Computed values

compound & case & functional & remark & segregation energy at the most stable site, relative to a substitutional site in bulk CuAl$_{2}$ (negative = favorable segregation) [eV] \\
\hline
theta-phase CuAl$_{2}$, (101)[010] symmetric tilt GB, Mg on Cu site & one solute atom per 0.92 nm² & r2SCAN & not checked against measurements; a lower structure of the clean boundary exists & -0.36 \\